r2SCAN predicts that La2ScRh3As4 (P-4m2) has a field gradient Vzz (La) of -0.47 ×10²¹ V/m², a field gradient's asymmetry (La) of 0.60, a quadrupole coupling size (La) of 2.34 MHz, a highest NQR line (La) of 0.482 MHz, a field gradient Vzz (Sc) of 1.44 ×10²¹ V/m² and a field gradient's asymmetry (Sc) of 0.00.

r2SCAN gives Ag3Sb (Pmmn) a field gradient Vzz (Sb) of 2.73 ×10²¹ V/m², a field gradient's asymmetry (Sb) of 0.05, a quadrupole coupling size (Sb) of 35.9 MHz and a highest NQR line (Sb) of 10.8 MHz.

r2SCAN gives intermetallic Ca2AgAu2Zn (No. 72) a field gradient Vzz (Ca) of 0.45 ×10²¹ V/m², a field gradient's asymmetry (Ca) of 0.48, a quadrupole coupling size (Ca) of 0.445 MHz, a highest NQR line (Ca) of 0.093 MHz, a field gradient Vzz (Ag) of 1.98 ×10²¹ V/m² and a field gradient's asymmetry (Ag) of 0.83.

r²SCAN+rVV10 gives intermetallic BaSr3Pd (No. 65) a field gradient Vzz (Ba) of 3.65 ×10²¹ V/m², a field gradient's asymmetry (Ba) of 0.91, a quadrupole coupling size (Ba) of 20.8 MHz and a highest NQR line (Ba) of 11.8 MHz.

r2SCAN gives LiBi3O4Cl2 (No. 38) a field gradient Vzz (Li) of 0.30 ×10²¹ V/m², a field gradient's asymmetry (Li) of 0.02, a quadrupole coupling size (Li) of 0.286 MHz, a highest NQR line (Li) of 0.143 MHz, a field gradient Vzz (O) of -5.85 ×10²¹ V/m² and a field gradient's asymmetry (O) of 0.07.

r²SCAN+rVV10 gives KNaPo (No. 62) a field gradient Vzz (K) of 0.80 ×10²¹ V/m², a field gradient's asymmetry (K) of 0.02, a quadrupole coupling size (K) of 1.16 MHz, a highest NQR line (K) of 0.580 MHz, a field gradient Vzz (Na) of 0.163 ×10²¹ V/m² and a field gradient's asymmetry (Na) of 0.08.

r2SCAN predicts that SrGaAl (P4/nmm) has a field gradient Vzz (Sr) of 1.31 ×10²¹ V/m², a field gradient's asymmetry (Sr) of 0.00, a quadrupole coupling size (Sr) of 9.63 MHz, a highest NQR line (Sr) of 1.60 MHz, a field gradient Vzz (Ga) of -0.23 ×10²¹ V/m² and a field gradient's asymmetry (Ga) of 0.00.

r²SCAN+U gives SrCuPuO5 (strontium copper plutonium oxide) (No. 15) a field gradient Vzz (Sr) of 10.6 ×10²¹ V/m², a field gradient's asymmetry (Sr) of 0.18, a quadrupole coupling size (Sr) of 77.9 MHz, a highest NQR line (Sr) of 12.9 MHz, a field gradient Vzz (Cu) of 9.98 ×10²¹ V/m² and a field gradient's asymmetry (Cu) of 0.23.

r²SCAN+rVV10 gives α-beryllium diiodide a field gradient Vzz (Be) of 0.032 ×10²¹ V/m², a field gradient's asymmetry (Be) of 0.08, a quadrupole coupling size (Be) of 0.040 MHz, a highest NQR line (Be) of 0.020 MHz, a field gradient Vzz (I) of -35.4 ×10²¹ V/m² and a field gradient's asymmetry (I) of 0.12.

r²SCAN+rVV10 gives Tl3InAt4 (I4/mmm) a field gradient Vzz (In) of 0.135 ×10²¹ V/m², a field gradient's asymmetry (In) of 0.00, a quadrupole coupling size (In) of 2.51 MHz and a highest NQR line (In) of 0.419 MHz.

r²SCAN+U gives NiPdIrO6 (nickel palladium iridium oxide) (No. 163) a field gradient Vzz (Ni) of 0.24 ×10²¹ V/m², a field gradient's asymmetry (Ni) of 0.00, a quadrupole coupling size (Ni) of 0.949 MHz, a highest NQR line (Ni) of 0.474 MHz, a field gradient Vzz (O) of -10.1 ×10²¹ V/m² and a field gradient's asymmetry (O) of 0.38.

r2SCAN predicts that Sn3As2P (No. 139) has a field gradient Vzz (As) of -0.23 ×10²¹ V/m², a field gradient's asymmetry (As) of 0.00, a quadrupole coupling size (As) of 1.73 MHz, a highest NQR line (As) of 0.866 MHz, a field gradient Vzz (P) of 0.46 ×10²¹ V/m² and a field gradient's asymmetry (P) of 0.00.

r²SCAN+U gives AcMn3Ga4O12 (Im-3) a field gradient Vzz (Mn) of 9.03 ×10²¹ V/m², a field gradient's asymmetry (Mn) of 0.20, a quadrupole coupling size (Mn) of 72.0 MHz, a highest NQR line (Mn) of 21.4 MHz, a field gradient Vzz (Ga) of 0.44 ×10²¹ V/m² and a field gradient's asymmetry (Ga) of 0.00.

r2SCAN predicts that Y3Cu2Si3 (yttrium copper silicide) (No. 63) has a field gradient Vzz (Cu) of 4.65 ×10²¹ V/m², a field gradient's asymmetry (Cu) of 0.26, a quadrupole coupling size (Cu) of 24.7 MHz and a highest NQR line (Cu) of 12.5 MHz.

r²SCAN+rVV10 predicts that C10H22Cl2N2O4 (No. 2) has a field gradient Vzz (N) of 2.45 ×10²¹ V/m², a field gradient's asymmetry (N) of 0.39, a quadrupole coupling size (N) of 1.21 MHz, a highest NQR line (N) of 1.03 MHz, a field gradient Vzz (Cl) of 34.5 ×10²¹ V/m² and a field gradient's asymmetry (Cl) of 0.03.

r2SCAN gives intermetallic NbZn3Al3 (No. 166) a field gradient Vzz (Nb) of -1.18 ×10²¹ V/m², a field gradient's asymmetry (Nb) of 0.00, a quadrupole coupling size (Nb) of 9.12 MHz, a highest NQR line (Nb) of 1.52 MHz, a field gradient Vzz (Zn) of -8.63 ×10²¹ V/m² and a field gradient's asymmetry (Zn) of 0.56.

r²SCAN+rVV10 gives RbBeI3 (rubidium beryllium iodide) (No. 12) a field gradient Vzz (Rb) of 1.49 ×10²¹ V/m², a field gradient's asymmetry (Rb) of 0.46, a quadrupole coupling size (Rb) of 4.83 MHz, a highest NQR line (Rb) of 2.50 MHz, a field gradient Vzz (Be) of -0.157 ×10²¹ V/m² and a field gradient's asymmetry (Be) of 0.71.

r2SCAN gives YScS3 (yttrium scandium sulfide) (No. 62) a field gradient Vzz (Y) of 4.54 ×10²¹ V/m², a field gradient's asymmetry (Y) of 0.07, a field gradient Vzz (Sc) of 2.08 ×10²¹ V/m², a field gradient's asymmetry (Sc) of 0.18, a quadrupole coupling size (Sc) of 11.1 MHz and a highest NQR line (Sc) of 2.37 MHz.

r2SCAN gives intermetallic Sr2Mg3Zn4 (No. 64) a field gradient Vzz (Sr) of 2.03 ×10²¹ V/m², a field gradient's asymmetry (Sr) of 0.36, a quadrupole coupling size (Sr) of 14.9 MHz and a highest NQR line (Sr) of 2.46 MHz.

r2SCAN gives Mn2Pd4GaSb (R-3m) a field gradient Vzz (Mn) of 0.94 ×10²¹ V/m², a field gradient's asymmetry (Mn) of 0.00, a quadrupole coupling size (Mn) of 7.53 MHz, a highest NQR line (Mn) of 2.26 MHz, a field gradient Vzz (Ga) of -1.11 ×10²¹ V/m² and a field gradient's asymmetry (Ga) of 0.00.

r2SCAN gives intermetallic SrAgIn2 (No. 166) a field gradient Vzz (In) of 0.60 ×10²¹ V/m², a field gradient's asymmetry (In) of 0.00, a quadrupole coupling size (In) of 11.2 MHz and a highest NQR line (In) of 1.87 MHz.

r2SCAN gives Mg3Si6P8 (P4332) a field gradient Vzz (Si) of 3.14 ×10²¹ V/m² and a field gradient's asymmetry (Si) of 0.76.

r²SCAN+rVV10 predicts that C14H14MnN4O4 (No. 45) has a field gradient Vzz (Mn) of -4.48 ×10²¹ V/m², a field gradient's asymmetry (Mn) of 0.82, a quadrupole coupling size (Mn) of 35.8 MHz and a highest NQR line (Mn) of 9.74 MHz.

r2SCAN predicts that Hf2Ni9Te (hafnium nickel telluride) (No. 123) has a field gradient Vzz (Hf) of 1.66 ×10²¹ V/m², a field gradient's asymmetry (Hf) of 0.00, a quadrupole coupling size (Hf) of 135 MHz, a highest NQR line (Hf) of 28.9 MHz, a field gradient Vzz (Te) of 4.80 ×10²¹ V/m² and a field gradient's asymmetry (Te) of 0.00.

r2SCAN gives Na3BiSc2Se6 (sodium bismuth scandium selenide) (No. 12) a field gradient Vzz (Bi) of -6.63 ×10²¹ V/m², a field gradient's asymmetry (Bi) of 0.13, a quadrupole coupling size (Bi) of 67.6 MHz, a highest NQR line (Bi) of 11.3 MHz, a field gradient Vzz (Sc) of 0.099 ×10²¹ V/m² and a field gradient's asymmetry (Sc) of 0.70.

r2SCAN gives intermetallic Zr2NiCu3Al2 (No. 156) a field gradient Vzz (Ni) of 1.56 ×10²¹ V/m², a field gradient's asymmetry (Ni) of 0.00, a quadrupole coupling size (Ni) of 6.12 MHz and a highest NQR line (Ni) of 3.06 MHz.

r2SCAN gives intermetallic TiAuGa2 (No. 123) a field gradient Vzz (Ti) of 0.32 ×10²¹ V/m², a field gradient's asymmetry (Ti) of 0.00, a quadrupole coupling size (Ti) of 1.89 MHz, a highest NQR line (Ti) of 0.405 MHz, a field gradient Vzz (Ga) of 7.54 ×10²¹ V/m² and a field gradient's asymmetry (Ga) of 0.16.

r²SCAN+rVV10 gives AgInSbSe4 (Imma) a field gradient Vzz (Sb) of 1.85 ×10²¹ V/m², a field gradient's asymmetry (Sb) of 0.53, a quadrupole coupling size (Sb) of 24.2 MHz and a highest NQR line (Sb) of 6.92 MHz.

r²SCAN+rVV10 predicts that C8H2CdCl2O4 (P21/c) has a field gradient Vzz (Cd) of 3.68 ×10²¹ V/m² and a field gradient's asymmetry (Cd) of 0.69.

r²SCAN+rVV10 predicts that ordered Cs0.5K0.5CuI2 (No. 23) has a field gradient Vzz (I) of 30.0 ×10²¹ V/m², a field gradient's asymmetry (I) of 0.21, a quadrupole coupling size (I) of 500 MHz and a highest NQR line (I) of 149 MHz.

r2SCAN predicts that LiAgZnF4 (lithium silver zinc fluoride) (No. 74) has a field gradient Vzz (Zn) of -3.93 ×10²¹ V/m², a field gradient's asymmetry (Zn) of 0.78, a quadrupole coupling size (Zn) of 11.6 MHz and a highest NQR line (Zn) of 3.18 MHz.

r²SCAN+rVV10 gives diammonium hexachloropalladate (No. 225) a field gradient Vzz (N) of 0.00 ×10²¹ V/m², a field gradient Vzz (H) of 3.14 ×10²¹ V/m², a field gradient's asymmetry (H) of 0.00, a quadrupole coupling size (H) of 0.217 MHz, a highest NQR line (H) of 0.163 MHz and a field gradient Vzz (Pd) of 0.00 ×10²¹ V/m².